DFT-PBEsol run on TaNbCN (R3m, #160), neutral v_Nb, cell size N_atoms = 28 finished: DOS near EF (about ±0.4 eV) = 0.307 states/eV per atom
rSCAN run on AlB2-type yttrium diboride, S_B, 1-in-16 replacement finished: DOS near EF (about ±0.4 eV) = 0.264 states/eV per atom
DFT-PBEsol run on B1 hafnium nitride finished: DOS near EF (about ±0.4 eV) = 0.277 states/eV per atom
DFT-PBEsol run on WTiIr2O8 (Immm, #71) finished: DOS near EF (about ±0.4 eV) = 0.337 states/eV per atom
DFT-PBEsol run on RhPt (R-3m, #166) finished: DOS near EF (about ±0.4 eV) = 1.552 states/eV per atom
DFT-r2SCAN run on rutile iridium oxide, neutral v_O, cell size N_atoms = 24 finished: DOS near EF (about ±0.4 eV) = 0.461 states/eV per atom
SCAN run on TaNb3N4Br4 (P3m1, #156) finished: DOS near EF (about ±0.4 eV) = 0.436 states/eV per atom
DFT (LDA) run on alpha-iron (remark: doubtful: the cell isn't fully relaxed) finished: DOS near EF (about ±0.4 eV) = 0.984 states/eV per atom, spin polarization near the Fermi level = 33.94 %, Hill shear modulus = 135.0 GPa, isotropic Young's modulus in the Voigt–Reuss–Hill (VRH) scheme = 350.1 GPa, C11 = 397.1 GPa, C12 = 232.2 GPa [observed: shear modulus 82 GPa (α bcc), Young's modulus 211.4 GPa (293 K, soft iron), C11 237 GPa (bcc, 250 K), C12 140 GPa (α, 298 K)]
DFT (LDA) run on ordered Ta0.25Nb0.75Co2 (P-4m2, #115), Ti_Nb (next to 12 Co and 4 Nb), 1-in-6 replacement finished: DOS near EF (about ±0.4 eV) = 1.425 states/eV per atom
PBE+rVV10L run on NiRuSi4 (P4/mmm, #123) finished: DOS near EF (about ±0.4 eV) = 0.354 states/eV per atom
rev-vdW-DF2 run on TaMo2N3 (Pmm2), neutral N vacancy (site 3 of 4), 24-atom cell finished: DOS near EF (about ±0.4 eV) = 0.403 states/eV per atom
DFT-PBEsol run on ZrMoN2 (P-6m2, #187), neutral Mo_Zr, cell size N_atoms = 36 finished: DOS near EF (about ±0.4 eV) = 0.344 states/eV per atom